Calculated properties

Compound, Space group, Case, Method, Ionization potential (IP) [eV]
ZrKF₅, "Immm, orthorhombic", "(001) slab, 9.1 Å thin film", GGA-PBEsol, 9.5